DFT results

Task: estimate the HSE06 (partly with r2SCAN force constants) + T-matrix and Boltzmann transport result for the point defect Mg_{C} in 3C-carborundum (#216) (neutral, Mg relaxed off the site, like an interstitial beside a vacancy, 1e20 defects/cm³) (remark: the same calculation in r2SCAN missed its lab check; from a small supercell, whose images affect the defect strongly).
Answer: average phonon-defect scattering rate at 2 THz due to the mass difference only 0.013 ns⁻¹, average phonon-defect scattering rate at 3 THz due to the mass difference only 0.070 ns⁻¹, average phonon-defect scattering rate at 4 THz due to the mass difference only 0.25 ns⁻¹, average phonon-defect scattering rate at 6 THz due to the mass difference only 1.7 ns⁻¹, average phonon-defect scattering rate at 8 THz due to the mass difference only 9.1 ns⁻¹ and average phonon-defect scattering rate at 12 THz due to the mass difference only 7.7 ns⁻¹

Task: estimate the HSE06 (partly with r2SCAN force constants) + T-matrix and Boltzmann transport result for the point defect Fe_{Zn} in IGZO (#160) (ordered model, charge +2, 4 unpaired electrons, no free-carrier scattering, 1e20 defects/cm³) (remark: the same calculation in r2SCAN missed its lab check on dopants that give free carriers; leaves out scattering by the defect's spin or reorientation; the real, disordered material conducts heat much less well).
Answer: average phonon-defect scattering rate at 1.5 THz due to the mass difference only 0.011 ns⁻¹